Calculated properties

The reaction O-H* + Ru(EtCp)(NC4H4) → O-Ru(EtCp)* + pyrrole (Ru(EtCp)(NC4H4) = (ethylcyclopentadienyl)(pyrrolyl)ruthenium) at a full inhibitor layer of (dimethylamino)trimethylsilane (bound by SiMe3(NMe2) + H* → SiC3H9* + C2H7N; 2.8 per nm²), less one molecule per cell, on a-SiO₂ with an OH site density of 4.1 sites/nm² (1.45 nm² cell) was studied in ωB97M-V//r²SCAN+rVV10 (remark: not checked against measurements; one patch of a glass that a learned potential made; the slab has a lower form), where its energy change of reaction from isolated reactants to adsorbed products equals -0.25 eV and its ΔE_r for non-interacting reactants going to non-interacting products equals 1.02 eV.
The reaction [CH3S]* + HfCl4 → Cl* + [CH3S]HfCl3 at a full inhibitor layer of methanethiol (bound by MeSH + OH* → CH3S* + H2O; 3.3 per nm²), less one molecule per cell, on a-HfO₂ with an OH site density of 6.7 sites/nm² (1.19 nm² cell) was studied in HSE06-D3(BJ)//r²SCAN+rVV10 (remark: not checked against measurements; in the adsorbed product the ligand only bridges to the surface; one patch of a glass that a learned potential made), where its energy change of reaction from isolated reactants to adsorbed products equals -1.69 eV.
Within rev-vdW-DF2//r²SCAN+rVV10, the reaction Mo(cht)(CO)3 → C10H7MoO3* + H* (by C-H scission, on the surface's metal atoms; Mo(cht)(CO)3 = tricarbonyl(cycloheptatriene)molybdenum) at a full inhibitor layer of 3-hexyne (bound by hexyne → C6H9* + ½ H2; 2.8 per nm²), less one molecule per cell, on bare TiN(100) (1.78 nm² cell) (remark: not checked against measurements; other bonds change too) is found to have an energy change of reaction from isolated reactants to adsorbed products of 0.31 eV.
Within rev-vdW-DF2//r²SCAN+rVV10, the reaction HfCl4 → HfCl3* + Cl* at a full inhibitor layer of (tert-butyl)(dimethylamino)dimethylsilane (bound by SiMe2(tBu)(NMe2) → SiC8H20N* + ½ H2; 2.0 per nm²) on pristine W(110) (1.48 nm² cell) (remark: not checked against measurements; the inhibitors move aside, over an unknown barrier) is found to have an energy change of reaction from isolated reactants to adsorbed products of -0.73 eV.
The reaction Ru(tmm)(CO)3 → Ru(tmm)(CO)2* + CO* (Ru(tmm)(CO)3 = tricarbonyl(trimethylenemethane)ruthenium) at a full inhibitor layer of phenol (bound by phenol → C6H5O* + ½ H2; 2.5 per nm²) on bare Ru(0001) (1.57 nm² cell) was studied in optB88-vdW//r²SCAN+rVV10 (remark: not checked against measurements; the inhibitors move aside, over an unknown barrier), where its energy change of reaction from isolated reactants to adsorbed products equals -0.11 eV.
Within optB88-vdW//r²SCAN+rVV10, the reaction Ru(PhEt)(Et-chd) → RuC8H12* + C8H10* (Ru(PhEt)(Et-chd) = (1-ethyl-1,4-cyclohexadiene)(ethylbenzene)ruthenium) on bare Cu(111) (1.48 nm² cell) (remark: not checked against measurements; a structure isn't fully relaxed) is found to have a reaction energy before product desorption, relative to the separated reactants, with the surface annealed of -1.53 eV.